compound & space group & system & method & result \\
\hline
AsPdZr & P6₃/mmc, hexagonal & Au atom occupying a Pd lattice site (Au_Pd), 1 of 12 replaced & PBEsol & calculated electronic gap between occupied and empty levels 0.000 eV \\
LaMg₂Sn₂Zn₂ & - & (11-20) film, approximately 9 Å thick, indexed in the ordered unit cell, with In on the outermost Mg sites & SOGGA & calculated band gap 0.00 eV \\